Q: What does r2SCAN+rVV10 give for Sr6Te5Se (C2/m, no. 12) (absolute temperature 300 K)?
A: The median phonon MFP for thermal transport is 32 nm, the thermal-conductivity-weighted median phonon group velocity is 1.8 km/s and the thermal-conductivity-weighted median phonon lifetime is 17 ps.

Q: What does r2SCAN+rVV10 give for ZnAl4S7 (Pmn21, no. 31) (absolute temperature 300 K)?
A: The cubic anharmonic force as a percentage of the harmonic force at classical thermal displacements is 17, the percent 4-phonon contribution to τ⁻¹ of heat-carrying phonons is 15 and the off-diagonal contribution to lattice thermal conductivity in percent is 7.

Task: estimate the r2SCAN and r2SCAN+rVV10 result for elpasolite Cs2NaHoCl6.
Answer: ε(0) 7.2

Q: What does DFT-r2SCAN give for Mg4B2S6O25 (P-3, no. 147)?
A: The specific heat at constant volume at 298 K is 0.777 J/g·K.